Mo2RuPtSi2 (P21/c), 2 + 2 superlattice by HISS (remark: doubtful: the cell isn't fully relaxed) → volume 13.9 Å³ per atom
Ir4 V1 W1 (#13), SL with (m, n) = (2, 2) by HSE06 → volume 14.1 Å³ per atom